First-principles data

[B3LYP-D4/C-PCM with no outer waters] aqueous [MoF7]⁻, capped octahedral, singlet: shortest bond length from Mo to F = 1.881 Å, longest bond length from Mo to F = 1.912 Å
[LC-ωPBE-D3(BJ)/SMD//B3LYP-D4] Si nitride Si-N scission by HF (Si(NH2)(OH)2-NH2 cluster, aqueous phase), microsolvated by 3 extra waters, 1 mol/L etchant, associative route (remark: this method missed its lab check; the change with temperature is unreliable; ωB97M-V's Si-N barriers are far below those from measured etch rates): log10 of the Eyring rate per bond in s⁻¹ (80 °C, 1 mol/L of etchant) = 8.6
[rev-vdW-DF2] reaction Sc(CH3NC(CH3)NCH2)* → Sc* + CH3NC(CH3)NCH2* on Al/Sc-terminated Al3Sc(111) precovered with 12.1 N per nm², A = 1.16 nm² (remark: this method missed its lab check on clean surfaces' barriers; the surface itself rearranges; the layer rearranges into a higher form than its reference, and a lower one may exist; the layer has a lower arrangement that the search missed; counts from the reactant's rearranged layer; the top may be too high, as its layer is in a higher form than the reactant's; may include a further rebuilding of the surface; only an estimate, as no saddle converged): reverse activation barrier from the separately adsorbed products = 1.89 eV
[PBEsol ΔSCF on r2SCAN+rVV10 geometries] bare Ru(0001) surface, C atom (bonded to H, 2 C and Ru; one of 5 alike) of intact adsorbed RuCpEt(CO)2, surface coverage 0.99 nm⁻² (remark: its lab check passed, but had no case like this; at best metastable, as a reacted form is lower): core-level C 1s binding energy (from the Fermi level, calibrated to one measured line) = 284.61 eV
[r2SCAN+rVV10] Ce-alloyed polar Pca2₁ Hf0.5Zr0.5O2 with Ce on 6.25% of cation sites, film orientation (001), biaxial strain -1%, one Hf15Zr15Ce2O64 SQS, switching path: uniform, polar ↔ spacer layer swap: volume per cation site (at the transition state) = 33.55 Å³, calculated band gap (at the transition state) = 2.7 eV
[HSE06 on r2SCAN geometries] amorphous ternary oxide containing indium and zinc in a mole ratio of 5 to 1, O atom (bonded to 4 In; 3.45 Å from the defect) at an O vacancy holding two H (charge +2; as one H on metal and a hydroxyl; the missing O was bonded to 3 In; nearest metals In at 2.1 Å, In at 2.1 Å, In at 2.3 Å, In at 3.4 Å and In at 3.6 Å) (remark: such values missed their lab check; a learned potential made the glass; includes a lasting rearrangement of the glass): quadrupole coupling C_Q of ¹⁷O = 1.91 MHz
[ωB97X-D3(BJ)] gaseous TiCl3(OPh)⁻, doublet, anion of: trichloro(phenoxo)titanium: zero-point energy = 2.674 eV
[r2SCAN] SiGe (F-43m) with Al on 3.7% of the Ge sites (8.7×10²⁰ cm⁻³), ordered alloy, periodic array of neutral dopants, at the undoped r2SCAN lattice, no spin-orbit coupling (remark: the same calculation in HSE06 missed its lab check): optical effective mass (undoped host with as many holes in rigid bands) = 0.325 m_e, unscreened plasma energy (undoped host with as many holes in rigid bands) = 1.92 eV
[ωB97M-V//ωB97X-D3(BJ)] the gas-phase reaction Mo(N(CH3)2)4 + cyclo[CH2SiH2CH2SiH2] → Mo(CH2SiH2CH2SiH2N(CH3)2)(N(CH3)2)3, second reactant: a molecular model of a carbosilane ring of two Si; surface modeled: a low-k organosilicate (remark: not checked against measurements): reaction enthalpy at 298 K = -64.0 kJ/mol, Gibbs energy of reaction at 100 °C and 1 bar = -6.1 kJ/mol, Gibbs energy of reaction at 200 °C and 1 bar = 10.5 kJ/mol, Gibbs energy of reaction at 300 °C and 1 bar = 27.1 kJ/mol, Gibbs energy of reaction at 400 °C and 1 bar = 43.7 kJ/mol
[RPBE//rev-vdW-DF2] elementary step *SiH2OC(CH3)(CHC(CH3)(O)) → *acac + *SiH2 over PtSi(011) (Si-terminated, cell with b < a < c), acac: acetylacetonate (remark: a much lower path may exist): activation barrier from the adsorbed reactant = 1.05 eV
[LDA on r2SCAN+rVV10 geometries] vacuum-separated ZrO2 (111) slab containing 5 cation planes and constructed from the non-centrosymmetric orthorhombic structure (space group Pca2_1), polar axis ∥ c, biaxial strain ε = +3%, uncapped (remark: not checked against measurements): energy of the equally strained crystal that it was cut from relative to the bulk monoclinic (P21/c) phase without strain = 137.1 meV per cation, vacuum level at the polarization's positive face minus that at its negative face = -0.34 eV
[ωB97M-V/SMD//B3LYP-D4] the aqueous cleavage of the Si-O bond of SiH2(OH)-OSiH3 (a cluster model of hydrogen silsesquioxane) by water, 3 further explicit waters, in pure water, an alternative to the lowest path found, associative path (remark: this method missed its lab check; the vibrations don't confirm a saddle): Gibbs energy barrier at 25 °C (largest rise from the reactants or any minimum reached first) = 86.4 kJ/mol
[r2SCAN + T-matrix and Boltzmann transport] rutile SnO2 (space group P42/mnm), Er on Sn's site, charge -1, no free-carrier scattering, 1e20 defects/cm³ (remark: this method missed its lab check on dopants that give free carriers): mean phonon-defect scattering rate from the mass change alone (1.5 THz) = 0.17 ns⁻¹, mean phonon-defect scattering rate from the mass change alone (2 THz) = 0.71 ns⁻¹, mean phonon-defect scattering rate from the mass change alone (3 THz) = 10 ns⁻¹, mean phonon-defect scattering rate from the mass change alone (4 THz) = 13 ns⁻¹, mean phonon-defect scattering rate from the mass change alone (6 THz) = 10 ns⁻¹, mean phonon-defect scattering rate from the mass change alone (8 THz) = 8.0 ns⁻¹
[HSE06] cubic GaP, H_i, lowest-energy configuration for each charge state (remark: not checked against measurements): lowest principal value of the elastic dipole (positive if it expands the crystal) (charge +1, Fermi level at the valence band top) = 4.9 eV, middle principal value of the elastic dipole (positive if it expands the crystal) (charge +1, Fermi level at the valence band top) = 4.9 eV, highest principal value of the elastic dipole (positive if it expands the crystal) (charge +1, Fermi level at the valence band top) = 9.7 eV
[HSE06 on r2SCAN geometries] amorphous InGaZnO4 of low density (5.53 g/cm³), In atom (bonded to 6 O; 3.10 Å from the defect) at interstitial H (charge -1; as a hydroxyl; nearest metals In at 2.5 Å, Ga at 2.6 Å, In at 2.8 Å, In at 2.8 Å and Zn at 2.9 Å) (remark: such values missed their lab check, which had only other elements; a learned potential made the glass; it may ionize in a larger cell; metals trap two of the electrons, and in HSE06 such forms are almost never as stable as charge +1): quadrupole coupling C_Q of ¹¹⁵In = -105 MHz
[ωB97M-V//r2SCAN+rVV10] single bromine atom adsorbed on the clean α-Al2O3(0001) surface, coverage of 0.73 nm⁻² (remark: not checked against measurements): adsorption energy (negative if bound) = -0.53 eV, adsorption energy (against half a free Br2 molecule) = 0.49 eV